Computed values

r2SCAN run on G-phase Sc6Ni7Al16 finished: pressure coefficient of the highest-frequency mode = 5.3 cm-1/GPa, Gruneisen parameter of the highest phonon mode = 1.66, lowest Grüneisen parameter among modes from 50 cm-1 upward = 1.26, bulk modulus (K) = 123 GPa